Calculated properties

SrCaZrPbO6 in R3 by PBEsol -> CBM effective mass 0.60 m0
Na4IrO4 in C2/m by r2SCAN -> CBM effective mass 1.99 m0
Sc3InO6 in R-3 by r2SCAN+D3(BJ) -> CBM effective mass 1.05 m0
InGa2Al3Sb6 in Pmm2 by SCAN -> CBM effective mass 0.04 m0